First-principles data

a-HfO₂ (6.7 F/nm²), N atom (bonded to N and O) of intact adsorbed N2O, coverage 0.84 × 10¹⁴ cm⁻² / PBEsol ΔSCF on r2SCAN+rVV10 geometries (remark: its lab check passed, but had no case like this; one small patch, and a learned potential made the glass; the surface is metastable, as it has a lower form; less sure, as electrons probably drifted into a level that the hole pulls down) / N 1s binding energy (referenced to the vacuum level of the adsorbate-free surface, calibrated to one measured line) 411.39 eV
Al(C₂H₅)₃ adsorbed on the (100) facet of NiAl with Al as the terminating layer / rev-vdW-DF2 (remark: this method missed its lab check on binding energies; some starts fell apart, so it may be short-lived) / ΔG_ads (harmonic approximation, 200 °C, 10 Pa) -0.09 eV / ΔG_ads (harmonic approximation, 300 °C, 10 Pa) 0.20 eV / ΔG_ads (harmonic approximation, 400 °C, 10 Pa) 0.49 eV
gaseous Sb(NHMe)3, name: tris(methylamido)antimony / G0W0@ωB97X-D3(BJ)//ωB97X-D3(BJ) (remark: not checked against measurements) / binding energy of occupied level 14 counted down from the HOMO, degenerate levels counted once 17.8 eV / binding energy of occupied level 15 counted down from the HOMO, degenerate levels counted once 21.2 eV / binding energy of occupied level 16 counted down from the HOMO, degenerate levels counted once 21.7 eV / binding energy of occupied level 17 counted down from the HOMO, degenerate levels counted once 26.4 eV / binding energy of occupied level 18 counted down from the HOMO, degenerate levels counted once 27.1 eV
amorphous In-Ga-Zn oxide (In:Ga:Zn = 2:1:3), Ga atom (bonded to 4 O; 2.60 Å from the defect) at an O vacancy holding two H (charge +2; as one H on metal and a hydroxyl; the missing O was bonded to 1 Ga and 3 Zn; nearest metals Zn at 1.9 Å, Zn at 2.0 Å, Zn at 2.3 Å, Ga at 3.1 Å and Zn at 3.4 Å) / DFT-r2SCAN (remark: not checked against measurements; a learned potential made the glass; without the cell's charged background, about 0.2 eV higher per unit of positive charge; with the core hole its sign may differ) / ΔE_B(Ga 1s, initial state) with respect to the pristine-film Ga average 0.13 eV / initial-state ΔBE(Ga 1s) vs. the same atom without the defect 0.15 eV
Al(CH₃)₂Cl(ad) → Al(CH₃)₂(ad) + Cl(ad) on Al/Ir-terminated IrAl(110) precovered with 9.8 × 10¹⁴ F atoms/cm², 1.02 nm² surface supercell / RPBE//rev-vdW-DF2 (remark: the layer has a lower arrangement that the search missed; the saddle has no imaginary mode on a rigid slab; the surface itself rearranges; the layer rearranges into a higher form than its reference, and a lower one may exist; the search may have missed a lower arrangement of the layer; may include a further rebuilding of the surface; it binds differently on the clean surface; the clean surface's value is doubtful) / ΔE_TS relative to the clean surface (gas-phase reference for both) -0.56 eV
elementary step Ru(CH₃)Cl₃* + H* → RuCl₃* + CH₄* on Al/Ru-terminated RuAl(110) / harmonic transition-state theory on optB88-vdW//rev-vdW-DF2 (remark: the same calculation in rev-vdW-DF2 missed its lab check on barriers; the saddle is only one stage's, and another may be higher; DFT didn't follow the whole path) / common logarithm of the rate constant of the forward reaction in s⁻¹ per site, at 200 °C and unit coverages 3.8 / common logarithm of the rate constant of the forward reaction in s⁻¹ per site, at 300 °C and unit coverages 5.5 / common logarithm of the rate constant of the forward reaction in s⁻¹ per site, at 400 °C and unit coverages 6.8 / log10 k_b (s⁻¹ per site, unit coverages) at 300 °C 8.4
amorphous InGaZnO4 (cooled at 3 K/ps), Zn atom (bonded to 4 O at 1.89 to 2.01 Å), defect-free, quenched sample 6 / HSE06 on r2SCAN geometries (remark: such values missed their lab check; a learned potential made the glass; the sign means little, as η is near 1) / electric quadrupole interaction constant C_Q(⁶⁷Zn) 17.2 MHz
Al in No. 225, K in solid solution / DFT-r2SCAN (remark: this method missed its lab check on differences between solutes) / activation energy for vacancy-mediated diffusion at equilibrium, referenced to the most stable site 0.87 eV